Calculated properties

Crystal & Symmetry & Functional & Result \\
\hline
C$_{10}$H$_{16}$N$_{2}$O$_{8}$ & P-1 & HSE & calculated band gap 4.4 eV \\
iridium sulfide IrS$_{4}$ & P2$_{1}$/c & r2SCAN+rVV10 & absorption of a small sphere in water (400 to 700 nm) 9.4 μm²/μm³; absorption of a small sphere in water (700 to 1350 nm) 9.6 μm²/μm³ \\
RuC$_{4}$O$_{4}$I$_{2}$ & C2/c & r2SCAN+rVV10 shifted to the HSE06 gap & onset of direct absorption at 1 per μm 3.38 eV; calculated onset above band gap 0.03 eV; onset of direct absorption at 10 per μm 3.51 eV; direct absorption at 589 nm 0.00 per μm; efficiency of an ideal solar cell 0.5 μm thick by direct absorption 1.8 % \\
layered lithium niobite & - & r²SCAN & quadrupole coupling size (Nb) 25.2 MHz; highest NQR line (Nb) 4.21 MHz; field gradient Vzz (O) -1.78 ×10²¹ V/m²; field gradient's asymmetry (O) 0.00; quadrupole coupling size (O) 1.10 MHz; highest NQR line (O) 0.330 MHz \\